DFT (r2SCAN) predicts that Y3Ta2N6 (I4/mmm) has a bulk modulus of 189 GPa.